Simulation summary

When adsorbed CHCCHCO on Co(0001) is calculated with rev-vdW-DF2, the shortest interfacial C–Co bond, adsorbate C to surface Co is 1.93 Å, the shortest interfacial O–Co bond, adsorbate O to surface Co is 1.99 Å, the C–H bond length in the adsorbate is 1.10 Å, the max. C-C bond length (adsorbate) is 1.44 Å and the C–O bond length in the adsorbate is 1.29 Å.

We ran rev-vdW-DF2 on CH₃CHCHC(CH₃)O/CoSi(100) with mixed Co/Si termination and found that its shortest interfacial C–Co bond, adsorbate C to surface Co is 2.05 Å, its shortest interfacial O–Si bond, adsorbate O to surface Si is 1.79 Å, its max. C-C bond length (adsorbate) is 1.51 Å and its C–O bond length in the adsorbate is 1.33 Å.

When CH₃C(CH₂)NCCHN/CoAl(110) with mixed Al/Co termination is calculated with rev-vdW-DF2, the shortest interfacial C–Co bond, adsorbate C to surface Co is 2.05 Å, the shortest interfacial C–Al bond, adsorbate C to surface Al is 1.99 Å, the shortest interfacial H–Co bond, adsorbate H to surface Co is 1.71 Å, the shortest interfacial N–Al bond, adsorbate N to surface Al is 1.87 Å, the shortest interfacial N–Co bond, adsorbate N to surface Co is 1.93 Å and the C–H bond length in the adsorbate is 1.18 Å.

We ran rev-vdW-DF2 on SiCl3OC(CH3)(CHC(CH3)(O)) adsorbed on Co/Si-terminated CoSi2(110) (remark: a lower, chelated state may have been missed) and found that its shortest interfacial C–Co bond, adsorbate C to surface Co is 2.10 Å, its shortest interfacial O–Si bond, adsorbate O to surface Si is 1.72 Å, its shortest interfacial C–Si bond, adsorbate C to surface Si is 1.97 Å, its shortest interfacial Cl–Co bond, adsorbate Cl to surface Co is 2.63 Å, its max. C-C bond length (adsorbate) is 1.52 Å and its largest C-O bond length inside the adsorbate is 1.46 Å.